Calculated properties

crystal & space group & case & theory & remark & equilibrium activation energy of diffusion by V vacancies, from its most stable site (V-rich) [eV] & equilibrium activation energy of diffusion by V vacancies, from its most stable site (N-rich) [eV] \\
\hline
hexagonal VN & P-6m2 & solute Ni atoms, chemical-potential range limited by precipitation of the pure elements or by vacancies forming spontaneously, without other compounds as competing phases & RPBE on r2SCAN geometries & the same calculation in r2SCAN missed its lab check & 5.79 & 3.85 \\